Calculated properties

r²SCAN run on Mo6CoAg [Pm-3], In substituting for Ag, 1 in 4 finished: mean density of states in a window of roughly ±0.4 eV centred on E_F = 0.810 states/eV per atom, electron spin polarization in an energy window around E_F = -13.31 %, largest atomic spin magnetic moment = 1.846 μB
r²SCAN run on Y₂RuNi₃Ga₄ [P4̄m2, tetragonal], tin dopant on a gallium site (site 2 of 3), 1 in 16 finished: a-axis lattice constant = 4.147 Å, c-axis lattice parameter = 9.643 Å, average distance from the impurity site to the 4 nearest atoms = 2.491 Å, per-atom volume change ΔV/V_0 = 1.153 %
HSE06 run on SrCaMg₄O₆ [C2/m, monoclinic] finished: calculated bandgap energy = 4.93 eV
LDA run on CrGe2F6 [P-1], neutral Cr vacancy, 36-atom cell finished: net spin magnetization integrated over the cell = 10 μB, largest atomic spin magnetic moment = 3.962 μB
GGA-PBEsol run on Pd₃In [Pm3̄m, cubic], (3 1 1) surface, 6.0 Å film finished: mean density of states in a window of roughly ±0.2 eV centred on E_F = 0.717 states/eV per atom
BEEF-vdW run on Y₁₀Ga₃Bi₃ [P6̄2m, hexagonal], neutral missing yttrium atom (next to 2 Bi, 3 Ga and 10 Y), 32-atom cell, from the pure elements (remark: doubtful: it includes the strain energy of another functional's geometry) finished: formation energy E_f = 3.11 eV
GGA-PBEsol run on CsTl₂NbTe₄ [I4̄2m, tetragonal], (1 0 0) surface, 20.5 Å film finished: IP = 5.17 eV
GGA-PBEsol run on LiCa₂NTe [P4/mmm, tetragonal], neutral missing tellurium atom, 30-atom cell, from the pure elements finished: formation energy E_f = 3.84 eV
r²SCAN run on In₆AlP₇ [R3m, rhombohedral], neutral fluorine interstitial defect, 42-atom cell finished: max. displacement of host atoms = 0.317 Å
GGA-PBEsol run on CsCuF₃ [I4/mcm, tetragonal] finished: c33 = 131.9 GPa, c44 = 22.68 GPa, Poisson's ratio (Voigt–Reuss–Hill average) = 0.276, aggregate compressional wave velocity V_P = 3.274 km s⁻¹, polycrystalline transverse sound velocity = 1.821 km s⁻¹, Debye characteristic temperature from elastic data = 238.2 K
BEEF-vdW run on PtPdTe3Se, neutral Se vacancy in a sheet, 24-atom cell (remark: doubtful) finished: WF = 5.64 eV
vdW-DF2 run on Ti₄SnTe₈ [R3̄m, rhombohedral], neutral carbon interstitial defect, 26-atom cell, from the pure elements (remark: doubtful: it includes the strain energy of another functional's geometry) finished: formation energy E_f = 0.80 eV
r²SCAN run on WNi₃Zn₂ [P4/mmm, tetragonal], (1 1 0) surface, 11.3 Å film finished: WF = 4.58 eV
GGA-PBEsol run on Y2ZnIn [Fm-3m], (110) surface, 5.1 Å film finished: surface formation energy = 1.14 J m-2
r²SCAN run on MnPd₃Al₄ [P4/mmm, tetragonal], cobalt dopant on a manganese site, 1 in 4 (remark: doubtful) finished: substitution energy E_sub = 0.07 eV
GGA-PBEsol run on SrMnNiAs₂ [I4̄m2, tetragonal] finished: lowest zone-center optical phonon frequency (negative if imaginary) = 95.05 cm⁻¹
r²SCAN run on Co₂AlSi₂ [P3̄m1, trigonal] finished: a-axis lattice constant = 3.893 Å, c-axis lattice parameter = 4.584 Å
r²SCAN run on LaPd3S4 [Pm-3n], neutral La vacancy, 32-atom cell, from the pure elements finished: formation energy E_f = 6.90 eV
LDA run on VNiGa₂ [P4/mmm, tetragonal] finished: mean density of states in a window of roughly ±0.2 eV centred on E_F = 0.533 states/eV per atom, average Fermi velocity = 3.444 10⁵ m/s
PET-OMAD-S (machine-learned potential) run on La₂AuSi₂ [C2/m, monoclinic] finished: G_H = 36.07 GPa, E_VRH = 91.97 GPa, highest Gamma-point phonon wavenumber of the calculated cell = 399.2 cm⁻¹, Poisson's ratio (Voigt–Reuss–Hill average) = 0.275, aggregate compressional wave velocity V_P = 3.912 km s⁻¹, polycrystalline transverse sound velocity = 2.179 km s⁻¹
LDA run on Sr2Au4ZnGe3 [P-4m2], neutral Au vacancy (site 3 of 3), 30-atom cell, from the pure elements (remark: doubtful: it includes the strain energy of another functional's geometry) finished: formation energy E_f = 1.61 eV
optPBE-vdW run on Fe₈Zn [I4/mmm, tetragonal], (1 1 0) surface, 11.9 Å film finished: mean density of states in a window of roughly ±0.2 eV centred on E_F = 1.083 states/eV per atom, electron spin polarization in an energy window around E_F = -43.27 %, largest atomic spin magnetic moment = 2.667 μB
GGA-PBEsol run on kesterite copper zinc tin sulphide, tellurium dopant on a zinc site, 1 in 4 finished: substitution energy E_sub = 3.28 eV
r²SCAN run on HgGa₄As₄S [R3m, rhombohedral], (112̄0) surface, 4.0 Å film (remark: doubtful: the cells may differ in a second way, such as a distortion that only some of them made, so their differences needn't come from the stated change) finished: IP = 5.62 eV
HSE06 run on YGa₆ [P4/nbm, tetragonal], neutral missing gallium atom (3-fold site), 28-atom cell, Ga-rich (remark: doubtful: it includes the strain energy of another functional's geometry) finished: formation energy E_f = 1.18 eV
HSE06 run on YAuAgIn [Imm2, orthorhombic] finished: volume = 21.0 Å³ per atom
r²SCAN run on LaPdAg2In4 [R-3m] finished: a-axis lattice constant = 4.671 Å, c-axis lattice parameter = 28.59 Å, density ρ = 8.487 g/cm^3, average nearest-neighbor distance = 2.882 Å, minimum interatomic distance = 2.790 Å
GGA-PBEsol run on β-strontium carbodiimide, (112̄0) surface, 5.9 Å film finished: calculated lowest direct bandgap = 2.549 eV
BEEF-vdW run on Sr2PtZn3Ga4 [P-4m2], neutral Ga vacancy (site 1 of 3), 30-atom cell, from the pure elements (remark: doubtful: it includes the strain energy of another functional's geometry) finished: formation energy E_f = 0.72 eV
MACE-MPA-0 (machine-learned potential) run on Sn₂Ge₉Si [P3m1, trigonal], gallium dopant on a tin site (site 1 of 2), 1 in 8 finished: substitution energy E_sub = -0.26 eV
GGA-PBEsol run on Cr₈Ru₅ [R3̄m, rhombohedral] finished: mean density of states in a window of roughly ±0.4 eV centred on E_F = 1.014 states/eV per atom, G_H = 113.0 GPa, E_VRH = 300.4 GPa, c11 = 461.6 GPa, c12 = 218.7 GPa, c13 = 198.9 GPa
LDA run on TaMoN [P4/nmm, tetragonal], chromium dopant on a molybdenum site, 1 in 8 finished: mean density of states in a window of roughly ±0.4 eV centred on E_F = 0.298 states/eV per atom